Calculated properties

tetragonal Hf5Cd4Al (P4/mmm, no. 123), +1.5% biaxial strain in the (001) plane / HISS / theoretical E_gap 0.00 eV
orthorhombic PtCu3 (Pmm2, no. 25) / DFT (LDA) / D(E) averaged from about 0.2 eV below to about 0.2 eV above E_F 0.354 states/eV per atom